formula  system  theory  ¹³C Fermi contact term a [MHz]  anisotropic ¹³C HFC A_aniso (A∥ = A_iso + 2A_aniso) [MHz]  atomic spin population (Voronoi partitioning) [electrons]
3C-silicon carbide  Al atom occupying a Si lattice site paired with a B atom occupying a Si lattice site, 3C polytype, charge -1, spin 1/2, about Cs symmetry, nucleus: C with 3 Si at 1.85 to 1.87 Å and 1 Al at 1.98 Å, 3.39 Å from the atom with the most spin  DD-PBE0 on HSE06 geometries  3.80  3.48  0.030